| Compound | System | Functional | Remark | Increase in infrared intensity per cell (equivalent single line of the same height) [km/mol] |
|---|---|---|---|---|
| bare W(110) surface | gain peak (mostly the wag of CH2 bonded to C and S) in the infrared difference spectrum (after less before, reacting groups only, field normal to the surface, 20 cm-1 line width) of the step EtSH → SEt* + H* (EtSH dissociates at a bond to H), lateral cell size 1.1 nm² | r²SCAN+rVV10 | not checked against measurements; the product may have lower forms | 10 |